Computed values

Task: estimate the r²SCAN+rVV10 and HSE06 result for MnMg₄Se₅ (No. 82).
Answer: ε_inf 4.44, ionic dielectric constant 2.38, refraction index 2.11, birefringence Δn 0.000, below-bandgap Fresnel reflectance 0.127 and αel 32.9 Å³ per formula unit

Q: What does r2SCAN meta-GGA give for Pb2TiO(SeO3)2ClF (P21)?
A: The ε_inf is 4.26, the ionic dielectric constant is 25.1, the refraction index is 2.06, the birefringence Δn is 0.208, the below-bandgap Fresnel reflectance is 0.120 and the αel is 28.0 Å³ per formula unit.